DFT results

crystal, symmetry, system, theory, remark, energy of substitution [eV]
Zn3Cu2Au3, P-62m, "gallium replacing gold, 1 in 9", DFT (PBEsol), "doubtful: the k-mesh, or the interpolation on it, may be too coarse", 0.19
Pt2Si, I4/mmm, "tin replacing platinum, 1 in 16", DFT (PBEsol), doubtful, 2.98
bixbyite Sc2O3, -, "calcium replacing scandium (site 1 of 2), 1 in 16", r2SCAN-L, doubtful: it includes the strain energy of another functional's geometry, 4.03
Mo2SSeTe2, -, "chlorine replacing selenium in a sheet, 1 in 6", DFT (PBEsol), doubtful, 0.81
Zn2HgSe3, Cc, "cadmium replacing mercury, 1 in 6", OFR2, doubtful: it includes the strain energy of another functional's geometry, -0.90
Pd4Ni4Ge5Si3, Pm, "Cu substituting for Ni (next to 5 Ge, 3 Ni, 1 Pd and 1 Si), 1 in 8", BEEF-vdW, doubtful: it includes the strain energy of another functional's geometry, 0.98
Ta4WRu3, I4/mmm, "Zr substituting for Ta, 1 in 16", MACE-MPA-0 (machine-learned potential), -, -0.34
Al2Sc6O, Fm-3m, "carbon replacing oxygen, 1 in 4", HSE06 hybrid DFT, doubtful: it includes the strain energy of another functional's geometry, 3.76
MoSi2-type AlCr2, -, "beryllium replacing aluminum, 1 in 9", HSE06 hybrid DFT, -, 1.01
HfW2TiSi4, Pm, "Sb substituting for Si (site 1 of 4), 1 in 16", MACE-MPA-0 (machine-learned potential), doubtful: it relaxed to a cell whose proportions differ from the given one's by over 8%, 1.93
Ba4GeP, P4/mmm, "arsenic replacing phosphorus, 1 in 4", PET-MAD-S 1.6 (machine-learned potential), -, -0.22
Zr2Hf6N, Fm-3m, "lead replacing hafnium, 1 in 24", PET-OMat-S (machine-learned potential), -, 0.57
Mo5NbTa2, I4/mmm, "hafnium replacing niobium, 1 in 4", SevenNet-0 (machine-learned potential), -, 0.09
Cd4HgS3Te2, Cm, "As substituting for Te (next to 2 Cd and 2 Hg), 1 in 6", mBEEF, doubtful: it includes the strain energy of another functional's geometry, 1.13
β-MoB2, -, "bromine replacing boron (site 1 of 2), 1 in 16", OFR2, doubtful: it includes the strain energy of another functional's geometry, 5.63
CrPO5, Cc, "tungsten replacing chromium, 1 in 4", r2SCAN meta-GGA, -, -2.15
SnSi3C2Ge2, P3m1, "Bi substituting for Si (next to 3 C and 1 Ge), 1 in 12", SevenNet-0 (machine-learned potential), -, 0.70
Y3C, Immm, "calcium replacing yttrium (site 1 of 2), 1 in 27", DFT (PBEsol), -, 0.57
AlAu2Ca, P6_3/mmc, "hafnium replacing calcium, 1 in 8", r2SCAN meta-GGA, -, 0.91
FeZrBr6, C2/m, "Cr substituting for Fe, 1 in 4", DFT-LDA, doubtful: it includes the strain energy of another functional's geometry, -0.55
AlNbZrC, P6_3mc, "tantalum replacing niobium, 1 in 8", rev-vdW-DF2, doubtful: it includes the strain energy of another functional's geometry, -0.13
BeCsBr3, Cmc2_1, "sulfur replacing bromine (next to 2 Be), 1 in 18", GAM, doubtful: it includes the strain energy of another functional's geometry, 1.95
SrIr2B2, Fddd, "C substituting for B, 1 in 12", r2SCAN+SOC, doubtful: it includes the strain energy of another functional's geometry, 1.65
YAgPd6O8, Pm-3, "F substituting for O, 1 in 16", MS0, doubtful: it includes the strain energy of another functional's geometry, 0.43